The (100) facet of TiCoGe (Pnma) (slab thickness = 9.2 Å) was studied in LDA, where its electron work function equals 3.04 eV.
Gold replacing iridium in V2Ru3Ir3 (P-6m2) (1 of 9 replaced) was studied in TM (remark: doubtful: it includes the strain energy of another functional's geometry), where its ΔE_sub equals 1.17 eV.
The (101) facet of Zr3NbCu2 (P4/mmm) (slab thickness = 9.3 Å) was studied in r2SCAN, where its DOS near EF (about ±0.2 eV) equals 1.142 states/eV per atom.
Within r2SCAN, La6Au3Cd2Cu10Sn9 (C2) (middle pair) is found to have a DOS near EF (about ±0.4 eV) of 0.400 states/eV per atom.
Within r2SCAN, SrPd2GaSn (P4/nmm) is found to have a DOS near EF (about ±0.4 eV) of 0.528 states/eV per atom.
Zr3Ta2C5 (C2/m) was studied in HSE06, where its DOS near EF (about ±0.4 eV) equals 0.208 states/eV per atom.
The (110) facet of Rh5CuAl4 (P4/mmm) (slab thickness = 4.2 Å) was studied in HSE06, where its electron work function equals 4.74 eV.
BaSr4Ca8 (C2/m) was studied in PBEsol, where its bulk modulus K equals 15 GPa.
A neutral V-on-Sn antisite in V3Sn (P4/mmm) (32-atom cell) was studied in HSE06, where its DOS near EF (about ±0.4 eV) equals 0.622 states/eV per atom.
Within r2SCAN, Sr6AsP2At3 (C2/m) is found to have a crystallographic density Dx of 4.893 g/cm^3, an average nearest-neighbor distance of 3.187 angstrom, a unit-cell edge length a of 7.946 angstrom, a unit-cell parameter b of 13.76 angstrom, a length of lattice vector c of 8.447 angstrom and a conventional-cell β of 108.3 deg.
The (110) facet of Ti4RhAg (P4/mmm) (slab thickness = 8.5 Å) was studied in r2SCAN+rVV10, where its surface formation energy equals 2.36 J m-2.
The (110) facet of ZrSnTe4 (Imma) (slab thickness = 5.6 Å) was studied in PBEsol, where its calculated E_gap equals 0.00 eV.
CdSn3Te4 (P4/mmm) was studied in HISS, where its calculated E_gap equals 0.00 eV. Experimentally, CdSn3Te4 (rock salt, Fm-3m) has an optical gap of 0.8 eV (film, 298 K, direct, approximate, optical transmission).
Within PET-OMat-S (machine-learned potential), a neutral rhodium vacancy in RuRhCo (I4mm) (27-atom supercell, elemental reference states) is found to have an E_form of 2.21 eV.
Bismuth replacing tin in SnGe2Si9 (Cm) (1 of 4 replaced) was studied in HSE06 (remark: doubtful: it includes the strain energy of another functional's geometry), where its ΔE_sub equals 1.27 eV.
The (10-10) facet of MgIrGe (P-62m) (slab thickness = 11.4 Å) was studied in r2SCAN, where its DOS near EF (about ±0.2 eV) equals 0.462 states/eV per atom.